## RaAgPoF (space group P4/nmm), (100) surface, 4.7 Å film
HSE06 hybrid DFT results
mean nearest-neighbor separation: 2.756 angstrom
extent of the slab's atomic coordinates along the surface normal: 3.862 angstrom
shortest interatomic distance d_min: 2.635 angstrom

## NiAu (space group P4/nmm), (110) surface plane, 8.0 Å thick film
r2SCAN meta-GGA results
mean nearest-neighbor separation: 2.476 angstrom
extent of the slab's atomic coordinates along the surface normal: 6.169 angstrom
shortest interatomic distance d_min: 2.332 angstrom

## Nb₂Si (space group I4/mcm), (100) surface plane, 9.2 Å thick film
r2SCAN meta-GGA results
mean nearest-neighbor separation: 2.598 angstrom
extent of the slab's atomic coordinates along the surface normal: 7.540 angstrom
shortest interatomic distance d_min: 2.557 angstrom

## tetragonal CsO₂, (001) surface plane, 7.1 Å thick film
r2SCAN meta-GGA results
mean nearest-neighbor separation: 1.853 angstrom
extent of the slab's atomic coordinates along the surface normal: 4.764 angstrom
shortest interatomic distance d_min: 1.345 angstrom

## Lu2Cu2In (space group P4/mbm), (100) surface, 10.9 Å film
r2SCAN meta-GGA results
mean nearest-neighbor separation: 2.669 angstrom
extent of the slab's atomic coordinates along the surface normal: 9.463 angstrom
shortest interatomic distance d_min: 2.460 angstrom

## InAl₂NP₂ (space group Imm2), (100) surface plane, 5.6 Å thick film
HSE06 hybrid DFT results
mean nearest-neighbor separation: 2.053 angstrom
extent of the slab's atomic coordinates along the surface normal: 4.263 angstrom
shortest interatomic distance d_min: 1.779 angstrom

## AgBSe₂ (space group I4̄2d), (110) surface plane, 8.0 Å thick film
HSE06 hybrid DFT results
mean nearest-neighbor separation: 2.162 angstrom
extent of the slab's atomic coordinates along the surface normal: 7.488 angstrom
shortest interatomic distance d_min: 1.916 angstrom

## NiAs-type NiPo, (101̄0) surface plane, 14.4 Å thick film
r2SCAN meta-GGA results
mean nearest-neighbor separation: 2.679 angstrom
extent of the slab's atomic coordinates along the surface normal: 13.15 angstrom
shortest interatomic distance d_min: 2.586 angstrom

## HgZn₂O₃ (space group Fdd2), (010) surface plane, 15.3 Å thick film
r2SCAN meta-GGA results
mean nearest-neighbor separation: 1.961 angstrom
extent of the slab's atomic coordinates along the surface normal: 13.68 angstrom
shortest interatomic distance d_min: 1.851 angstrom

## KGeO₆I (space group P312), (112̄0) surface plane, 7.6 Å thick film
HSE06 hybrid DFT results
mean nearest-neighbor separation: 1.894 angstrom
extent of the slab's atomic coordinates along the surface normal: 7.528 angstrom
shortest interatomic distance d_min: 1.651 angstrom

## Zr₂PtSi₂Ge (space group Pmn2₁), (100) surface plane, 8.1 Å thick film
r2SCAN meta-GGA results
mean nearest-neighbor separation: 2.540 angstrom
extent of the slab's atomic coordinates along the surface normal: 6.340 angstrom
shortest interatomic distance d_min: 2.360 angstrom

## Sr₂AgAl (space group P2₁/m), (100) surface plane, 11.9 Å thick film
r2SCAN meta-GGA results
mean nearest-neighbor separation: 2.928 angstrom
extent of the slab's atomic coordinates along the surface normal: 9.438 angstrom
shortest interatomic distance d_min: 2.633 angstrom